Formula & System & Theory & Remark & Shortest edge of the pseudocubic cell [Å] & Middle edge of the pseudocubic cell [Å] & Longest edge of the pseudocubic cell [Å] \\
\hline
ZrO$_2$ in the tetragonal P42/nmc structure with Cd replacing 3.12% of the cations, charge-balanced by vacancies on 1.56% of the O sites & fully relaxed, single Zr$_{31}$CdO$_{63}$ SQS & DFT (LDA) & not checked against measurements & 5.038 & 5.038 & 5.108 \\